DFT results

Within PBEsol on rescaled RPBE geometries, vacancy-trapped oxygen in Co (P6₃/mmc, hexagonal) (FM spin configuration) (remark: not checked against measurements) is found to have a common logarithm of the vacancy content per matrix atom that puts half of the O in O–vacancy complexes at 100 °C of -17.1, a common logarithm of the vacancy content per matrix atom that puts half of the O in O–vacancy complexes at 400 °C of -9.9 and a common logarithm of the vacancy content per matrix atom that puts half of the O in O–vacancy complexes at 800 °C of -6.6.

Within HSE06, a Si dangling bond (backed by three O) with P in place of the Si near the interface of nitrided SiO2 on Si(001) (z = 5.9 Å into amorphous SiO₂, with z = 0 at interface 1) (remark: one site in one model) is found to have a total spin magnetization in charge state 0 of 0.00 μ_B, a minimum bond length at the P atom (P–O bond), charge state 0 of 1.629 Å and a net atomic charge on the P atom from IAO population analysis, charge state 0 of 1.29 e.

A suspended (111)-oriented film, 1.19 nm in thickness, of ZrN (Fm3̄m, cubic) (9 atomic layers, symmetric Zr termination) was studied in RPBE on rescaled r²SCAN geometries (remark: not checked against measurements), where its energy per atom relative to the bulk crystal at 0 K (excess atoms referenced to Zr metal) equals 0.211 eV/atom and its excess energy normalised by nominal surface area (T = 0 K, extra atoms referred to zirconium metal) equals 1.65 J/m².

Within r²SCAN, oxygen-vacancy–chlorine complex near the interface of an amorphous SiO₂ film on amorphous InGaZnO₄ (z = 2.2 Å into amorphous InGaZnO₄, with z = 0 at interface 1) (remark: one site in one model; a lower structure may be missing; not checked against measurements) is found to have an energy gain on capture of a free Cl atom (positive if bound), Fermi level at the a-InGaZnO₄ valence band maximum of 2.42 eV, a binding energy E_b referenced to an isolated Cl atom, positive for a bound state, for the Fermi level at the middle of the amorphous InGaZnO₄ band gap of 3.17 eV and a detachment energy of chlorine as a free atom when the Fermi level lies at the conduction band edge of amorphous InGaZnO₄ of 3.93 eV.